Calculated properties

A surface Zn atom (bonded to 3 O, and to O of the adsorbate; 1.3 Å below the adsorbate-free surface's top heavy atom; one of 2 alike) beside the adsorbed product of the step OH* + H2O2 → OOH* + H2O on hydroxylated wurtzite ZnO(0001) (5.6 bridging OH/nm²) (coverage 0.92 per nm²) was studied in HSE06 ΔSCF on r2SCAN+rVV10 geometries (remark: the slab has an unscreened polarization field; the slab's own field lowers the top's lines by roughly 0.2 eV against the substrate's; its calibration, in a metal, may not carry over; the product may have lower forms), where its BE(Zn 2p3/2) relative to E_vac of the surface prior to adsorption (single-line experimental calibration) equals 1024.22 eV.